Simulation summary

At the r2SCAN+U level, V2MnO5 (space group Cmcm) shows a mean free path at which the normalized cumulative κph reaches 0.5 at 300 K in r²SCAN+U BTE calculations of 58.6 nm and a relative weight of four-phonon processes in the scattering of heat-conducting phonons at 300 K (r2SCAN+U Boltzmann transport) of 6.3 %. At the r2SCAN+DMFT at 600 K with a fixed double counting, paramagnetic, with an assumed rate for phonons level, ZrMn6Sn6 (space group P6/mmm) shows a DMFT-calculated specific electrical resistance at 600 K of 214 μΩ cm and a S (DMFT, 600 K) of -1.5 μV/K. According to DFT (r2SCAN), GaAuSr (space group Pnma) has a magnetic moment of 0.0 μ_B/atom. At the DFT (PBEsol) level, W3TiP4 (space group Pm) shows a shear modulus of 121 GPa and a modulus of elasticity of 302 GPa. According to DFT (r2SCAN), the (131) face of InAgTi4 (space group Cmmm) has a surface energy σ of 1.7 J/m2. At the a thermal average over PBEsol's bands (fitted to HSE06's) level, ordered Mg0.5Zn0.5S (space group Pna21) (carriers: electrons) shows a conduction-band conductivity mass m*σ based on HSE06 band energies of 0.251 m_0. According to r2SCAN+rVV10, the (010) surface of BaMgF4 (space group Cmc21) has a surface energy σ of 0.5 J/m2. At the hybrid DFT (HSE06) level, RuSb12O20 (space group I23) shows a calculated E_gap of 2.2 eV. According to DFT (r2SCAN), InNi5As (space group P4/mmm) has an average interband ε2 from 800 to 2500 nm of 62.2, a mean absorption cross section per unit volume of a small sphere in water at wavelengths from 700 to 1350 nm of 3.7 μm² per μm³ and a mean absorption cross section per unit volume of a small sphere in water at wavelengths from 400 to 700 nm of 20.2 μm² per μm³. At the Meep, on r2SCAN with the gap of HSE06 level, GdLiO2 (space group Pnma) shows a WGP extinction ratio at 365 nm of 0.0 dB and a 365 nm transmittance as a wire-grid polarizer of 96 %. At the r2SCAN+U level, Cu5Na2Si4O14 (space group P-1) (remark: with a line 85% as strong at 930 cm⁻¹) shows a wavenumber of the strongest IR band of 894 cm⁻¹. According to DFT (r2SCAN), Ge3AsP2 (space group C2/m) has a shear modulus of 19 GPa and a modulus of elasticity of 46 GPa. At the r2SCAN+rVV10 level, the (01-12) face of Rh3CaGe7 (space group R-3c) shows a surface energy σ of 1.4 J/m2. At the HSEsol level, Cu3TaTe2S2 (space group Cmm2) shows a high-frequency dielectric constant of 6.59, a lowest Γ-point optical vibrational wavenumber of 68 cm⁻¹ and an ω_max(Γ) with LO–TO splitting of 429 cm⁻¹. At the G₀W₀@r2SCAN level, InZnPd (space group Cmcm) shows a G0W0 quasiparticle lifetime of electrons 2 eV above the Fermi level of 15.4 fs, a G0W0 electron inelastic mean free path at 2 eV of 16.9 nm, a G0W0 electron inelastic mean free path at 5 eV of 3.8 nm, a G0W0 hole lifetime at 2 eV of 11.7 fs and a hole λ_inel (2 eV, G₀W₀) of 5.6 nm. According to r2SCAN's bands fitted to HSE06's (with spin-orbit coupling), Sn2SeS (space group P21/m) (temperature: 600, bands: hse06, carriers: holes, doping: 19) has an Eg of the adopted band structure in HSE06 with spin-orbit interaction of 0.92 eV.